harmonic transition-state theory on optB88-vdW//rev-vdW-DF2 predicts that the elementary step N2H4* → NH2NH* + H* on CO-covered Ir(111) with 7.8 preadsorbed CO per nm² (surface cell area 1.03 nm²) (remark: the same calculation in rev-vdW-DF2 missed its lab check on clean surfaces' barriers; the layer rearranges into a higher form than its reference, and a lower one may exist; any barrier to entering the layer is left out) has a log₁₀ of the reaction probability per gas-surface collision at 300 °C, without blocking by the layer of -0.1.
harmonic transition-state theory on rev-vdW-DF2 gives the elementary step CH3CH2I* → C2H5* + I* on CH2CHCHCH2-covered Ru(0001) with 2.0 preadsorbed CH2CHCHCH2 per nm² (surface cell area 1.02 nm²) (remark: this method missed its lab check on clean surfaces' barriers; the barrier may be too low, as DFT didn't follow the whole path; any barrier to entering the layer is left out) a log₁₀ of the reaction probability per gas-surface collision at 300 °C, without blocking by the layer of 0.0.
harmonic transition-state theory on r2SCAN+rVV10//rev-vdW-DF2 gives the dissociation of adsorbed HCOOH into adsorbed COOH and H on Rh(211) with 1.7 preadsorbed Cp ligands per nm² (surface cell area 1.78 nm²) (remark: the same calculation in rev-vdW-DF2 missed its lab check on clean surfaces' barriers; the barrier may be too high, as the path starts above the reactants' lowest state; the layer rearranges into a higher form than its reference, and a lower one may exist; the search may have missed a lower arrangement of the layer; any barrier to entering the layer is left out; the saddle is mainly another motion than the bond's breaking; the slab's lower magnetic state isn't used) a log₁₀ of the reaction probability per gas-surface collision at 300 °C, without blocking by the layer of 0.0.
harmonic transition-state theory on optB88-vdW//rev-vdW-DF2 predicts that the reaction H2O* → OH* + H* on Mo(110) precovered with 2.9 (CH3)3CN per nm² (1.75 nm² cell) (remark: the same calculation in rev-vdW-DF2 missed its lab check on clean surfaces' barriers; any barrier to entering the layer is left out) has a log₁₀ of the reaction probability per gas-surface collision at 300 °C, without blocking by the layer of -0.5.
harmonic transition-state theory on rev-vdW-DF2 gives MoF5(a) → MoF4(a) + F(a) on Si-terminated t-MoSi2(112) predosed to a coverage of 19.4 Mo atoms/nm² (surface cell area 1.24 nm²) (remark: this method missed its lab check on clean surfaces' barriers; the surface itself rearranges; the barrier may be far too high, as the top wasn't joined to the reactant; no saddle, as the path falls straight to the products; may be too fast, as any rise to the separated fragments isn't counted; further bonds break past the saddle) a log10 of the probability of reaction per surface impingement from the gas at 300 °C of 0.0.
harmonic transition-state theory on rev-vdW-DF2 predicts that the reaction SiCl4* → SiCl3* + Cl* on Co/Si-terminated CoSi(100) precovered with 1.3 iPr-amd per nm² (1.56 nm² cell, iPr-amd: N,N'-diisopropylacetamidinate) (remark: this method missed its lab check on clean surfaces' barriers; any barrier to entering the layer is left out; DFT didn't follow the whole path; may be too fast, as any rise to the separated fragments isn't counted) has a log₁₀ of the reaction probability per gas-surface collision at 300 °C, without blocking by the layer of -4.1.